First-principles data

the aqueous cleavage of the Si-N bond of SiF3-NHSiH3 (a cluster model of silicon nitride) by F⁻, 2 further explicit waters, etchant at 1 mol/L, associative path
functional: ωB97M-V/SMD//B3LYP-D4
remark: this method missed its lab check
free energy of the pre-reaction complex with respect to the isolated reactants at 25 °C: 14.6 kJ mol⁻¹
Gibbs free energy of the first transition state (Si-F bond formation) relative to the separated reactants at 25 °C: 14.9 kJ mol⁻¹
free-energy difference at 25 °C (first intermediate, an adduct, minus separated reactants): -49.7 kJ mol⁻¹
Gibbs free energy of the second intermediate (adduct) relative to the separated reactants at 25 °C: -12.8 kJ mol⁻¹
ΔG(separated reactants → TS3) at 25 °C with 2 H transfers in TS3: 2.2 kJ mol⁻¹
G_rel of the 3rd intermediate (adduct, T = 25 °C, zero at isolated reactants): -68.6 kJ mol⁻¹

RuAl (ruthenium aluminide) (space group Pm-3m, #221), gallium diffusion via vacancies, occupying the Ru lattice site, associated with a missing Ru atom
functional: r2SCAN
Bader charge on Ga at the saddle point: -0.46 e
Ga magnetic moment at the saddle point: 0 μB
saddle-point relaxation volume: 5.1 Å3
closest Ga-Al contact in the saddle-point configuration: 2.68 Å
closest Ga-Ru contact in the saddle-point configuration: 2.79 Å

tantalum-doped α-Ga2O3 (R-3c), 6.25% Ga-site substitution, 2.6×10²¹ cm⁻³, neutral dopants on a regular lattice, r2SCAN cell of the dopant-free crystal, SOC off
functional: LAK on r2SCAN geometries
remark: not checked against measurements; dopant states pin the Fermi level, so the carrier count is an estimate
band velocity relative to the undoped band's (corrected for the array's band folding, conduction band, at the level that 0.5 electrons per dopant would reach): 0.93
spectral weight kept by the unfolded band (conduction band, at the level that 0.5 electrons per dopant would reach): 91 %
share of the band on Ta (conduction band, at the level that 0.5 electrons per dopant would reach): 4.6 %
share of the band on the replaced atom before doping (conduction band, at the level that 0.5 electrons per dopant would reach): 3.3 %

unsaturated Ga bond with As_2O back-bonds near the interface of Al2O3 on cation-terminated In0.5Ga0.5As(001), 0.5 Å into the In0.5Ga0.5As from interface 2, the lower cation-terminated (001) face of In0.5Ga0.5As against Al2O3, total charge -1, reaction: Ga-H + H in a bond of the channel → bare Ga + H2
functional: HSE06 + transition-state theory with a kT/h prefactor
remark: one path at one site in one model; the bonds that change differ from those named; not checked against measurements
lg(k_f/s⁻¹), ZPE-corrected, at 125 °C: 3.6
lg(k_f/s⁻¹), ZPE-corrected, at 400 °C: 7.6
log10(k_reverse [s⁻¹]) at 125 °C, incl. ZPE: 5.4
log10(k_reverse [s⁻¹]) at 400 °C, incl. ZPE: 8.7

bilayer of GaSe-type GaInS2 (S-In-Ga-S from the bottom) on PtSe2 sliding from AbC AbbA to AbC BccB stacking, stacking sequence read from the bottom up, capital letters denote anions, lattice-matched by strain
functional: LDA
remark: not checked against measurements
peak interlayer shear stress (out of AbC AbbA stacking): 507 MPa

non-crystalline Ga-Zn oxide of metal composition Ga:Zn = 1:1, Ga atom (bonded to 4 O at 1.80 to 1.88 Å), undefected host, quenched structure no. 3
functional: r2SCAN with semicore states
remark: such values missed their lab check; a learned potential made the glass
C_Q(⁷¹Ga): 15.2 MHz

Ge(100)-(2×1), with one H on each dimer atom, after adsorbing 1.6 HCl per nm², 1.28 nm² cell
functional: r2SCAN+rVV10
remark: a rebuilt layer, which a real surface needn't reach; this method missed its lab check on level shifts
highest occupied state of the slab's upper half relative to the vacuum level: -5.46 eV
lowest unoccupied state in the upper half of the slab, referenced to the vacuum level: -3.90 eV

single Mo adatom at an A step (with a square microfacet) of fcc Co(111)
functional: RPBE
remark: the same calculation in r2SCAN+rVV10 missed its lab check on barriers; the adatom is metastable, as it's lower once it enters or rearranges the surface; functionals disagree on its spin
migration barrier on the upper terrace, by hopping: 0.322 eV
energy barrier for hops parallel to the step, at its lower edge: 0.243 eV
interlayer hopping barrier E_a, upper step edge → lower terrace: 0.799 eV
ΔE_ES for the hopping mechanism, E_TS(descent) − E_TS(terrace): 0.781 eV
E_a for step descent by exchange (initial state at the upper step edge): 0.167 eV
Ehrlich–Schwoebel barrier for exchange (step-descent saddle energy minus terrace saddle energy): 0.150 eV

Ag at the coincidence interface of Ir(111) with Si-terminated 3C-SiC(111), one solute atom per 0.77 nm², matched at 4:3 surface cells, rotated by 30°, SiC strained by 1.9% and 1.9%
functional: RPBE
remark: not checked against measurements; an idealized interface, with no sites tried inside the SiC
E_seg at the most favorable segregation site, relative to a substitutional site in bulk Ir (negative if bound): -0.78 eV

m-HfO2(001)/a-SiO2 heterostructure, O atom (bonded to 1 Si at 1.59 Å and 1 Hf at 1.98 Å with an angle of 144°; 4.5 Å from the defect's centre; 1.3 Å into the amorphous SiO2 from the interface) at an O vacancy (charge 0; 0.6 Å into the amorphous SiO2 from the interface) in a stack
functional: PBEsol ΔSCF on HSE06 geometries
remark: atoms' shifts narrowly missed their lab check; one small model of the interface
O 1s BE shift vs. the same atom without the defect: -0.06 eV
initial-state part of the defect-induced O 1s BE shift (same atom, with vs. without the defect): -0.08 eV
final-state (screening) contribution to the O 1s binding energy shift relative to the same atom in the defect-free structure: 0.02 eV

amorphous In-Ga-Zn oxide (In:Ga:Zn = 10:1:1), O atom (bonded to 3 In; 3.07 Å from the defect) at an O vacancy holding one H (charge -1; as H on metal; the missing O was bonded to 3 In; nearest metals In at 1.8 Å, In at 2.2 Å, In at 2.2 Å, In at 2.9 Å and In at 3.6 Å)
functional: r2SCAN
remark: such values missed their lab check; a learned potential made the glass; it may ionize in a larger cell; metals trap two of the electrons, and in HSE06 such forms are almost never as stable as charge +1
C_Q (e²qQ/h) of ¹⁷O: 3.87 MHz
EFG asymmetry parameter η: 0.28

non-crystalline In-Ga oxide of metal composition In:Ga = 2:1, O atom (bonded to 2 In and 1 Ga; to 3 In and 1 Ga without the defect; 2.74 Å from the defect) at an O vacancy holding two H (charge +2; as one H on metal and a hydroxyl; the missing O was bonded to 1 In and 2 Ga; nearest metals Ga at 2.0 Å, Ga at 2.1 Å, In at 2.4 Å, In at 3.0 Å and Ga at 3.7 Å)
functional: LAK on r2SCAN geometries
remark: such values missed their lab check; a learned potential made the glass
C_Q (e²qQ/h) of ¹⁷O: 4.85 MHz

amorphous In-Zn oxide (In:Zn = 5:1), O atom (bonded to 3 In and 1 Zn at 2.00 to 2.27 Å), defect-free, quenched sample 4
functional: LAK on r2SCAN geometries
remark: such values missed their lab check; a learned potential made the glass
C_Q (e²qQ/h) of ¹⁷O: 3.19 MHz

Be-doped wurtzite ZnO with Be on 25% of cation sites, Zn36Be12O48 SQS (one configuration), (0001) film strained biaxially by -1%, homogeneous +P to -P or reverse switching through the layered hexagonal structure
functional: r2SCAN+rVV10
saddle-point volume per cation site: 20.84 Å3
axial ratio c/a at the transition state: 1.683
calculated E_gap (at the transition state): 2.1 eV

amorphous In-Ga oxide (In:Ga = 1:2), O atom (bonded to 1 In and 2 Ga at 1.83 to 2.25 Å), defect-free, quenched sample 4
functional: r2SCAN with semicore states
remark: such values missed their lab check; a learned potential made the glass
C_Q (e²qQ/h) of ¹⁷O: 5.23 MHz

a-InGaZnO (In:Ga:Zn = 1:1:4), O atom (neighbours Zn at 1.99 Å (which has 4 O), Zn at 2.07 Å (3 O), In at 2.11 Å (5 O), In at 2.22 Å (6 O); 3.22 Å from the defect) at an O vacancy (charge 0; the missing O was bonded to 4 Zn; nearest metals Zn at 1.6 Å, Zn at 1.7 Å, Zn at 1.8 Å, Zn at 1.8 Å and Ga at 3.5 Å), spectrum broadened by 1 eV, photon energies calibrated using the experimental ZnO peak
functional: r2SCAN with a full core hole
remark: such values missed their lab check; a learned potential made the glass
X-ray absorption onset E_onset at the O K edge (0.25 Mb criterion): 531.73 eV
intensity-weighted mean energy of the O K-edge absorption (528–548 eV): 538.51 eV
O K-edge XAS peak position (1st of 3 peaks): 533.1 eV
energy of the 2nd of 3 peaks in the O K-edge XANES: 540.4 eV
energy of the 3rd of 3 peaks in the O K-edge XAS spectrum: 542.8 eV